DFT results

Q: What does PBEsol give for NaLiCuPS4 (I-4, No. 82) ((001) plane strained biaxially by +0.8%)?
A: The atomic volume is 19.2 A^3/atom.

Task: estimate the SevenNet-l3i5 (machine-learned potential) result for HfNbV2N4 (P3m1, No. 156) (remark: doubtful: it relaxed to a cell whose proportions differ from the given one's by over 8%).
Answer: bulk elastic modulus 307 GPa

Q: What does HSE06 give for Au2ZnGeS4 (I-42m)?
A: The calculated energy gap is 0.75 eV.

Q: What does HSE06 give for Sc6P3TeSe2 (C2/m, No. 12)?
A: The calculated energy gap is 0.00 eV.